At the HSE06 ΔSCF on r²SCAN+rVV10 geometries level, a surface N atom (bonded to 2 Si, and to Al of the adsorbate; level with the adsorbate-free surface's top heavy atom; one of 2 alike) beside reacted AlMe3 (split into CH3Al (on N) and 2 × CH3 (on Si)) on bare (101̄0) β-Si₃N₄ (adsorbate coverage of 0.76 per nm²) (remark: its lab check passed, but had no case like this; other products may be lower) shows a N 1s binding energy (referenced to the vacuum level of the adsorbate-free surface, calibrated to one measured line) of 402.60 eV and an EB(N 1s) − EB(substrate N 1s) of -0.99 eV.